First-principles data

single Ru adatom on the Co_0.75Ge_0.25 top layer of Co(0001) by transition-state theory on RPBE (remark: not checked against measurements; functionals disagree on its spin; the added element's arrangement is assumed; the prefactor is assumed, and may be tenfold off) => k_ex per path, adatom ↔ surface atom (T = 25 °C) 45 s⁻¹, k_ex per path, adatom ↔ surface atom (T = 100 °C) 5600 s⁻¹, k_ex per path, adatom ↔ surface atom (T = 250 °C) 1.4e+06 s⁻¹, k_ex per path, adatom ↔ surface atom (T = 400 °C) 2.9e+07 s⁻¹
Sn_Si point defect in suspended monolayer WSi₂N₄ by HSE06 (remark: such values missed their lab check) => (-/0) acceptor level above the valence band 0.91 eV, (-/0) acceptor level below the conduction band 1.73 eV, ε(0/-1) vs. vacuum -4.57 eV